First-principles data

PET-OMAD-S (machine-learned potential) gives the (110) surface of ScAg2 (space group I4/mmm) (5.0 Å film) a surface energy of 1.2 J/m2.
r2SCAN predicts that a (010)-oriented tantalum pentoxide surface (space group Cmmm) (t_film = 6.5 Å) has a surface energy of 0.8 J/m2.
SevenNet-0 (machine-learned potential) predicts that the (001) surface of SrSi2 (space group P4132) (6.5 Å film) has a surface energy of 0.5 J/m2.
SevenNet-0 (machine-learned potential) gives a (100)-oriented surface of anhydrite (calcium sulfate) (space group Cmcm) (t_film = 3.5 Å) a surface energy of 0.3 J/m2.
revPBE predicts that a (010)-oriented AlGaInAs3 surface (space group Cm) (t_film = 4.1 Å) (remark: doubtful: it includes the strain energy of another functional's geometry) has a surface energy of 0.4 J/m2.
PBE+D3(BJ) predicts that a (11-20)-oriented Zn3MgO4 surface (space group R3m) (t_film = 8.1 Å) (remark: doubtful: it includes the strain energy of another functional's geometry) has a surface energy of 1.4 J/m2.
MACE-MPA-0 (machine-learned potential) gives the (100) surface of MgZnO2 (space group Pmn21) (5.0 Å film) a surface energy of 1.2 J/m2.
revTPSS predicts that the (110) surface of GeSiO4 (space group C2221) (15.2 Å film) (remark: doubtful: it includes the strain energy of another functional's geometry) has a surface energy of 0.8 J/m2.
RPBE gives the (001) surface of WRuO4 (space group P-421m) (17.0 Å film) (remark: doubtful: it includes the strain energy of another functional's geometry) a surface energy of 1.3 J/m2.
PBEsol+D3 gives a (100)-oriented BaSeS3 surface (space group P21/m) (t_film = 21.7 Å) (remark: doubtful: it includes the strain energy of another functional's geometry) a surface energy of 0.5 J/m2.
PBE predicts that the (0001) surface of hcp Ru (space group P63/mmc) (17.2 Å film) has a surface energy of 2.7 J/m2.
PBEsol predicts that a (100)-oriented ZnLaSbO surface (space group P4/nmm) (t_film = 6.3 Å) has a surface energy of 0.8 J/m2.
PBE predicts that a (110)-oriented tin disulfide surface (space group Pa-3) (t_film = 4.5 Å) has a surface energy of -0.1 J/m2.
optB88-vdW gives a (100)-oriented hafnium oxide surface (space group P42/nmc) (t_film = 8.9 Å) (remark: doubtful: it includes the strain energy of another functional's geometry) a surface energy of 1.9 J/m2.
PET-OMat-S (machine-learned potential) predicts that a (010)-oriented yttrium scandate surface (space group P21/m) (t_film = 5.6 Å) has a surface energy of 1.1 J/m2.
PBEsol gives the (010) surface of CoNiGeSi (space group Pmc21) (5.8 Å film) a surface energy of 2.4 J/m2.